Simulation summary

| Crystal | Method | Remark | Allen-Feldman thermal conductivity at 300 K [W/(m K)] | Thermal diffusivity at 300 K [mm²/s] |
|---|---|---|---|---|
| amorphous Si77P23 oxide | r2SCAN+rVV10 | a learned potential made the glass; this method failed its lab check; its conductivities tend to be low | 0.873 | 0.506 |
| amorphous Sb5Se87Te8 | r2SCAN+rVV10 | a learned potential made the glass; this method failed its lab check; its conductivities tend to be low | 0.133 | 0.105 |
| amorphous Si67P28K5 oxide | r2SCAN+rVV10 | a learned potential made the glass; the cells have voids; this method failed its lab check; its conductivities tend to be low | 0.763 | 0.446 |
| Hf–Si–Bi–O glass (22.9 at.% Hf, 6.2 at.% Si, 5.1 at.% Bi and 65.8 at.% O) | r2SCAN+rVV10 | a learned potential made the glass; this method failed its lab check; its conductivities tend to be low | 0.663 | 0.288 |
| amorphous Si82Na12Ca6 oxide | r2SCAN+rVV10 | a learned potential made the glass; this method failed its lab check; its conductivities tend to be low | 0.864 | 0.486 |
| SiN0.235 glass (ρ = 2.513 g/cm³) | r2SCAN+rVV10 | a learned potential made the glass; this method failed its lab check; its conductivities tend to be low | 0.797 | 0.439 |
| Si–Sr–O–N glass (30.8 at.% Si, 13.2 at.% Sr, 18.5 at.% O and 37.5 at.% N) | r2SCAN+rVV10 | a learned potential made the glass; this method failed its lab check; its conductivities tend to be low | 0.745 | 0.394 |
| SiNO glass (atomic ratio Si:N:O = 58:33:9, ρ = 2.595 g/cm³) | r2SCAN+rVV10 | a learned potential made the glass; this method failed its lab check; its conductivities tend to be low | 0.906 | 0.487 |
| Zr28.3Hf5O66.7 glass | r2SCAN+rVV10 | a learned potential made the glass; this method failed its lab check; its conductivities tend to be low | 0.996 | 0.394 |
| Si–Al–Ba–Sr–O–N glass (18.6 at.% Si, 10.2 at.% Al, 10.2 at.% Ba, 5.3 at.% Sr, 31.2 at.% O and 24.5 at.% N) | r2SCAN+rVV10 | a learned potential made the glass; this method failed its lab check; its conductivities tend to be low | 0.639 | 0.339 |
| Al–Zr–Ga–Ti–O glass (14.3 at.% Al, 14.3 at.% Zr, 6.2 at.% Ga, 1.8 at.% Ti and 63.2 at.% O) | r2SCAN+rVV10 | a learned potential made the glass; this method failed its lab check; its conductivities tend to be low | 1.06 | 0.424 |
| Si–Al–O–N glass (26.6 at.% Si, 14.3 at.% Al, 27.8 at.% O and 31.3 at.% N) | r2SCAN+rVV10 | a learned potential made the glass; this method failed its lab check; its conductivities tend to be low | 1.24 | 0.595 |
| Si–B–Al–O glass (18.5 at.% Si, 13.1 at.% B, 4.7 at.% Al and 63.7 at.% O) | r2SCAN+rVV10 | a learned potential made the glass; the cells have voids; this method failed its lab check; its conductivities tend to be low | 0.827 | 0.478 |
| GaTeSe glass (atomic ratio Ga:Te:Se = 13:32:55) | r2SCAN+rVV10 | a learned potential made the glass; this method failed its lab check; its conductivities tend to be low | 0.137 | 0.107 |
| Hf–Si–O–N glass (27.7 at.% Hf, 8.3 at.% Si, 48 at.% O and 16 at.% N) | r2SCAN+rVV10 | a learned potential made the glass; this method failed its lab check; its conductivities tend to be low | 0.732 | 0.309 |
| Si–Y–O–N glass (22.7 at.% Si, 14.5 at.% Y, 54 at.% O and 8.8 at.% N) | r2SCAN+rVV10 | a learned potential made the glass; this method failed its lab check; its conductivities tend to be low | 0.776 | 0.370 |
| Zn33.7Sn9In2.2O55.1 glass | r2SCAN+rVV10 | a learned potential made the glass; this method failed its lab check; its conductivities tend to be low | 0.774 | 0.289 |
| Ti–Ta–O glass (18.7 at.% Ti, 12.5 at.% Ta and 68.8 at.% O) | r2SCAN+rVV10 | a learned potential made the glass; this method failed its lab check; its conductivities tend to be low | 0.865 | 0.357 |
| Hf–Lu–O–N glass (31.7 at.% Hf, 7.9 at.% Lu, 30.2 at.% O and 30.2 at.% N) | r2SCAN+rVV10 | a learned potential made the glass; this method failed its lab check; its conductivities tend to be low | 0.776 | 0.322 |
| Hf–Sc–O–N glass (26.4 at.% Hf, 14.2 at.% Sc, 29.7 at.% O and 29.7 at.% N) | r2SCAN+rVV10 | a learned potential made the glass; this method failed its lab check; its conductivities tend to be low | 0.813 | 0.331 |
| Si–Y–Zr–O glass (19.9 at.% Si, 9.4 at.% Y, 5.6 at.% Zr and 65.1 at.% O) | r2SCAN+rVV10 | a learned potential made the glass; this method failed its lab check; its conductivities tend to be low | 0.729 | 0.355 |
| GeSbSe glass (atomic ratio Ge:Sb:Se = 33:20:47) | r2SCAN+rVV10 | a learned potential made the glass; this method failed its lab check; its conductivities tend to be low | 0.178 | 0.126 |
| SiB:H glass (62 at.% Si, 16 at.% B and 22 at.% H, ρ = 1.981 g/cm³) | r2SCAN+rVV10 | a learned potential made the glass; this method failed its lab check; its conductivities tend to be low | 0.560 | 0.326 |
| Al–Zr–O glass (21.8 at.% Al, 15.2 at.% Zr and 63 at.% O) | r2SCAN+rVV10 | a learned potential made the glass; this method failed its lab check; its conductivities tend to be low | 1.15 | 0.459 |